Calculated properties

When tetragonal BiIn₇K₂ (space group P4̄m2) is calculated with HSE06 with spin-orbit coupling, the calculated Eg is 0.0 eV.
We ran r²SCAN+rVV10 on monoclinic Hf₄O(100) (space group P2/m) and found that its WF is 4.0 eV.
Experiment gives MgSiN2 (Pna21) a density of 3140 kg/m³ (ceramic, 300 K). When orthorhombic MgSiN2 (space group Pna21) is calculated with r²SCAN+rVV10, the ρ is 3.16 g/cc, the decomposition energy (negative if stable) is -215 meV/atom and the cohesive energy Ec is 5.48 eV per atom.
When orthorhombic Re₅Ta₆Ti (space group Cmmm) is calculated with r²SCAN+rVV10, the net spin moment is 0.0 μB per atom.
When two-layer pseudowollastonite (CaSiO₃) (space group C2/c) is calculated with DD-r²SCANH, the minimum direct energy gap less the fundamental gap with the dielectric-dependent hybrid DD-r²SCANH is 0.04 eV.
When the (211) surface of AcAlO3 (space group Pm-3m) is calculated with r²SCAN+rVV10, the E_vac − E_VBM is 6.2 eV.
We ran r²SCAN on D023-Ga₃Zr (space group I4/mmm) and found that its mean energy for a set of vacant lattice sites is 0.74 eV.
We ran a hydrogen-like model (on r²SCAN+rVV10's band mass) on Cuᵢ in cubic AlIn₃As₄ (space group P4̄3m) (remark: a hydrogen-like estimate) and found that its defect donor level below the conduction band edge is 0.01 eV and its depth of the deepest CTL from the closest band edge is 0.01 eV.